DFT results

We ran PBEsol on HfTiZr2N4 in Pmm2 (1 + 1 superlattice) and found that its average distance d_avg from Ti to the 6 nearest atoms is 2.196 angstrom.
We ran PBEsol on orthorhombic GeO4Ti in Pmma, No. 51 (superlattice with 2/2 periodicity) and found that its average distance d_avg from Ti to the 6 nearest atoms is 1.947 angstrom.